First-principles data

We ran r²SCAN+rVV10 on Sc$_{2}$TeS$_{2}$ (P-3m1) and found that its lattice thermal conductivity along the a axis at 300 K from the Boltzmann transport equation with r2SCAN is 1.75 W/mK, its lattice thermal cond. κ$_{latt}$ ∥ b (T = 300 K, r2SCAN, Boltzmann eq.) is 1.75 W/mK, its c-axis phonon thermal conductivity κ$_{ph}$ at T = 300 K (Boltzmann transport equation, r²SCAN meta-GGA) is 2.24 W/mK, its MFP below which phonons contribute 50% of κ$_{lat}$ at 300 K (r²SCAN, BTE) is 10.8 nm, its κ$_{L}$ (avg., isotopically pure, 300 K, r2SCAN-BTE) is 1.92 W/mK and its fractional four-phonon contribution to the inverse lifetime of heat-carrying phonons at 300 K from Boltzmann transport theory at the r2SCAN level is 10.0 %. When tetradymite-type Sb$_{2}$Te$_{2}$Se is calculated with r²SCAN+rVV10, the lattice thermal conductivity along the a axis at 300 K from the Boltzmann transport equation with r2SCAN is 2.54 W/mK, the lattice thermal cond. κ$_{latt}$ ∥ b (T = 300 K, r2SCAN, Boltzmann eq.) is 2.54 W/mK, the c-axis phonon thermal conductivity κ$_{ph}$ at T = 300 K (Boltzmann transport equation, r²SCAN meta-GGA) is 0.68 W/mK, the MFP below which phonons contribute 50% of κ$_{lat}$ at 300 K (r²SCAN, BTE) is 21.0 nm, the κ$_{L}$ (avg., isotopically pure, 300 K, r2SCAN-BTE) is 1.93 W/mK and the fractional four-phonon contribution to the inverse lifetime of heat-carrying phonons at 300 K from Boltzmann transport theory at the r2SCAN level is 9.5 %.